First-principles data

compound & symmetry & system & functional & result \\
\hline
C1 Ge3 Si2 Sn2 & Amm2, no. 38 & under 4 GPa & r2SCAN meta-GGA & near-Fermi-level density of states (DOS, window half-width ≈ 0.2 eV) 0.106 states/eV per atom \\
Ag1 Cu1 Mg1 Zr1 & F-43m, no. 216 & with the lattice vectors of MgZrAuAg & GGA-PBEsol & near-Fermi-level density of states (DOS, window half-width ≈ 0.2 eV) 0.527 states/eV per atom; Fermi velocity averaged over the Fermi surface 4.481 10⁵ m/s; Drude ħω_p (rms average over x, y and z) 4.001 eV; direction-averaged ρλ 15.80 10⁻¹⁶ Ω m² \\
Al1 B4 Cd1 & P6/mmm, no. 191 & - & r2SCAN meta-GGA & near-Fermi-level density of states (DOS, window half-width ≈ 0.2 eV) 0.142 states/eV per atom \\
Ge1 Mn4 Pd4 & I4/mmm, no. 139 & with the lattice vectors of Ag₄Pd₄Ge & WC & near-Fermi-level density of states (DOS, window half-width ≈ 0.2 eV) 0.669 states/eV per atom; electron spin polarization in an energy window around EF -38.18 %; maximum atom-resolved spin moment 3.871 Bohr magnetons \\